Computed values

## GaAl2N2As (space group P3m1)
r2SCAN results
remark: doubtful: it includes the strain energy of another functional's geometry
heat of formation: -0.7 eV/atom

## Bi2PbS2Te2 (space group R3m)
r2SCAN+rVV10 results
remark: doubtful: it includes the strain energy of another functional's geometry
heat of formation: -0.1 eV/atom

## Si2As2O (space group Cmc21)
PBE results
heat of formation: -0.7 eV/atom

## Ge4SSe3 (space group Imma)
PBEsol results
heat of formation: -0.3 eV/atom